optB86b-vdW gives Re2MoS5Te [Cm] (remark: doubtful: it includes the strain energy of another functional's geometry) an energy of mixing from Mo3S5Te and Re3S5Te in the Cm structure of 6.947 meV/atom.